DFT results

Al3Ni in Pnma, N at an interstitial site paired with an Al-site vacancy (N_i–V_Al), vacant Al 4c position; r²SCAN (remark: a host atom left its site as it relaxed); Ω_rel (supercell size: 192 sites) 5.9 Å^3; shortest defect–Al distance 1.84 Å; N defect to vacant-site-center distance 2.41 Å; net atomic charge of the N defect atom from Bader analysis -2.44 e